compound  space group  case  functional  remark  result
m-HfO₂  -  interstitial Fe (Feᵢ), net spin moment: 3 μB for charge +3, 4 μB for charge +2  DD-r²SCAN  a lower electronic state was found; the host also self-traps holes; such barriers missed their lab check, and real ones can be far lower  hole capture barrier E_b (classical, CCD, initial charge state q = +2) 0.12 eV; non-radiative hole-capture barrier by Marcus theory, starting from charge state +2 0.09 eV
NbP  I4₁md, no. 109  unsupported (112) film with a thickness of 1.09 nm, made, asymmetric slab of 10 atomic layers, ordered N adlayer of 3.4 atoms/nm² on the Nb-terminated top surface, T = 300 K, transport along [1-10]  PBEsol + non-self-consistent spin-orbit coupling on rescaled r²SCAN geometries  not checked against measurements; functionals differ widely on its moments  ballistic conductance per unit width for a Fermi level shift of -0.2 eV 1.61 G₀/nm; ballistic conductance per unit width for a Fermi level shift of -0.1 eV 1.92 G₀/nm; ballistic conductance per unit width for a Fermi level shift of +0.1 eV 3.07 G₀/nm; ballistic conductance per unit width for a Fermi level shift of +0.2 eV 2.99 G₀/nm
Al₂O₃/GaN(0001)  -  Al atom (bonded to 4 O at 1.73 to 1.83 Å; 2.3 Å from the defect's centre; 2.1 Å into the amorphous Al2O3 from the interface at the Ga face (0001) of GaN) at an O vacancy with added 2 H (charge +4; 1.7 Å into the amorphous Al2O3 from the interface at the Ga face (0001) of GaN) in a stack  r²SCAN ΔSCF on HSE06 geometries  atoms' shifts narrowly missed their lab check; one small model of the interface; the glass has partly ordered; includes a wider rearrangement of the stack; the passivant doesn't stay bonded at the defect; the frozen core made Al's shifts 12% off in test molecules  aluminum 2p binding energy minus its average over the interior of the amorphous Al₂O₃ lacking the defect 1.80 eV
AlH(CH3) adsorbed on Al-terminated Al3Ti(110) precovered with 15.0 F per nm²  -  1.4 nm² cell  optB88-vdW//rev-vdW-DF2  the same calculation in rev-vdW-DF2 missed its lab check on clean surfaces; the surface itself rearranges; the layer has a lower arrangement that the search missed; may include a further rebuilding of the surface  formation energy relative to Al(s) and CH₄(g) -0.47 eV
V_N–O complex near the Si₃N₄/polar GaN interface  -  3.9 Å inside GaN from interface 1, Si₃N₄/GaN on the (0001) Ga face  HSE  one site in one model; not checked against measurements  passivation energy referenced to molecular O₂ (negative = exothermic, E_F at mid-gap of GaN) -5.10 eV; passivation reaction energy (negative if exothermic) from H2O, releasing H2 (Fermi level at mid-gap of GaN) -2.49 eV
SiMe4 adsorbed on a free monolayer of WS2  -  intact molecule, surface coverage 0.72 nm^-2  HSE06-D3//r²SCAN+rVV10  not checked against measurements  E_slab+ads − E_slab − E_ads,free -0.56 eV
amorphous indium gallium zinc oxide with an atomic ratio of In:Ga:Zn = 10:1:1  -  O atom (bonded to 3 In; 2.84 Å from the defect) at an O vacancy (charge +2; the missing O was bonded to 4 In; nearest metals In at 2.1 Å, In at 2.4 Å, In at 2.4 Å, In at 2.7 Å and In at 3.6 Å)  r²SCAN  such values missed their lab check; a learned potential made the glass  oxygen-17 quadrupolar coupling C_Q 4.50 MHz; EFG asymmetry parameter η 0.60
reaction Ni(iPr-amd)2(g) + 2 SiH4(g) → NiSi2(s) + 2 CH3CH(CH3)NCHCH3(g) + 2 CH3CN(g) + C2H2(g) + 6 H2(g)  -  iPr-amd: N,N'-diisopropylacetamidinate  ωB97M(2) with measured sublimation enthalpies and rev-vdW-DF2's formation energy of the solid  the same calculation in ωB97M-V missed its lab check  reaction enthalpy ΔH at T = 298 K 3.13 eV
an extra Ag atom in amorphous W39Si23N38  -  relaxed from the largest voids, mean over sites  RPBE on r²SCAN geometries  the same calculation in r2SCAN missed its lab check; a learned potential made the glass; some hops end in hardly any well; single hops understate the barrier to diffusion  lowest single-hop migration barrier 1.81 eV
an O vacancy near the interface of HfO2 on Ge(001)  -  0.4 Å into the amorphous HfO2 from interface 1, the upper (001) face of Ge against HfO2  r²SCAN  one site in one model; shallow levels aren't counted  defect charge stable across the Ge bandgap 0.00 e
amorphous indium gallium zinc oxide with an atomic ratio of In:Ga:Zn = 1:4:1  -  O atom (of a hydroxyl; neighbours Ga at 1.85 Å (which has 4 O), In at 2.11 Å (5 O); H at 1.020 Å; 1.02 Å from the defect) at interstitial H (charge +1; as a hydroxyl; nearest metals In at 2.4 Å, Ga at 2.5 Å, Ga at 2.6 Å, Ga at 2.8 Å and Ga at 3.0 Å)  r²SCAN with half a core hole  such values missed their lab check; a learned potential made the glass  ΔE_onset (O K-edge XAS, relative to the same atom without the defect) 2.22 eV; O K-edge XANES centroid shift (same atom, with defect minus without) 1.99 eV
alpha-GaN  -  Sn–Mn complex (SnGa–MnGa), net spin moment: 3 μB for charge +2, 4 μB for charge +1  HSE  the pair isn't bound at some charges  (2+/+) charge transition level above the VBM 0.44 eV; (2+/+) charge transition level below the CBM 2.77 eV
amorphous gallium-zinc oxide (1:2 Ga:Zn)  -  O atom (bonded to 3 Zn; 3.21 Å from the defect) at interstitial H (charge -1; as H on metal; nearest metals Zn at 1.6 Å, Ga at 2.9 Å, Zn at 3.0 Å, Zn at 3.2 Å and Ga at 3.4 Å)  r²SCAN  such values missed their lab check; a learned potential made the glass; usually not the lowest form at this charge  oxygen-17 quadrupolar coupling C_Q 4.81 MHz; EFG asymmetry parameter η 0.19
lone Ta adatom on 1.5% biaxially compressed W(110)  -  -  r²SCAN+rVV10  not checked against measurements  activation energy for adatom hopping along the easiest direction 0.724 eV
Si0.5Ge0.5(100), with OH on each dimer's Si and H on its Ge, on alternate sides of the row  -  Cl atom (bonded to H and 3 F) of intact adsorbed ClF3, coverage 0.82 per nm²  r²SCAN on r²SCAN+rVV10 geometries  one random arrangement of the alloy; at best metastable, as a reacted form is lower  Cl Bader charge (ground state) 0.94 e
β-Si₃N₄(0001) functionalized with NH₂ at 6.0/nm² and NH at 6.0/nm²  -  band of the rock of NH2 bonded to Si (the lower in wavenumber of 2 such; one mode per cell) at the reacting site after the step N-H* + HfI4 → N-HfI3* + HI, in-plane cell area of 1.5 nm²  GGA-PBEsol  not checked against measurements; the product may have lower forms  IR intensity per cell from the dynamic dipole normal to the surface 3.9 km/mol